DFT results

At the r²SCAN+rVV10+SOC level, the (010) surface plane of orthorhombic Ge2 Mo1 Pt2 Si1 (space group Pmc2_1, orthorhombic) (d_slab = 9.3 Å) (remark: doubtful: it includes the strain energy of another functional's geometry) shows a surface energy σ of 2.78 J/m². According to DFT-PBEsol, the (110) surface plane of tetragonal Co1 Fe2 Mn1 Ni2 (space group P4mm, tetragonal) (d_slab = 3.5 Å) has a surface energy σ of 2.79 J/m². According to DFT (LDA), neutral Ca_i in hexagonal Ba1 Ca3 Se4 (space group P6_3/mmc, hexagonal) (periodic cell with 48 atoms) (remark: doubtful) has a total magnetic moment per cell of 0.000 μ_B. At the r²SCAN+rVV10 level, neutral V_Pb (site 2 of 2) in rhombohedral Br6 K1 Na1 Pb2 (space group R3, rhombohedral) (periodic cell with 30 atoms) shows a total magnetic moment per cell of 0.000 μ_B and a maximum spin magnetic moment on a single atom of 0.000 μ_B. At the DFT-r2SCAN level, the (10-10) surface plane of hexagonal Ag3 Pd1 (space group P6_3/mmc, hexagonal) (d_slab = 9.8 Å) shows an electron work function of 4.49 eV. At the DFT-HSE06 level, a slab cut parallel to the (001) plane of Hf1 O4 Sn1 (thickness t ≈ 10 Å (ordered-cell indices), S substitution at the outermost O sites) shows a theoretical direct band gap of 2.012 eV. At the DFT-HSE06 level, the (100) surface of RaFAt (space group P4/nmm) (9.6 Å film) shows an average nearest-neighbor distance ⟨dNN⟩ of 2.998 angstrom, a slab thickness between the outermost nuclei of 7.668 angstrom and a closest atom–atom distance of 2.623 angstrom. At the DFT-HSE06 level, tetragonal Ca1 Cu2 Ge1 S4 (space group I-42m, tetragonal) shows a theoretical electronic band gap of 2.53 eV. According to DFT-HSE06, W_Ta in cubic potassium tantalate (on 1 of 8 sublattice sites) has a theoretical largest energy gap near the Fermi level of 2.825 eV and a theoretical HOMO-LUMO gap of 0.000 eV. In experiments on undoped KTaO3 (Pm-3m), the band gap is 3.4 eV. According to HSEsol, Pt_Fe (next to 8 Fe) in cubic Fe3 Ge1 (space group Fm-3m, cubic) (with 16.7% platinum) has an average DOS within approximately ±0.4 eV of the Fermi level of 0.347 states/eV per atom, a spin polarisation near the Fermi level of -39.72 %, a total magnetic moment per cell of 14.83 μ_B and a maximum spin magnetic moment on a single atom of 3.168 μ_B. According to DFT-r2SCAN, neutral Nb_W in hexagonal C2 N3 Nb4 W1 (space group P-6m2, hexagonal) (relative to the pure elements, supercell of 40 atoms) has a formation energy E_f of -2.03 eV. At the DFT-HSE06 level, the (100) surface plane of tetragonal Cu8 Si1 (space group I4/mmm, tetragonal) (d_slab = 7.5 Å) (remark: doubtful: it includes the strain energy of another functional's geometry) shows a surface energy σ of 1.46 J/m².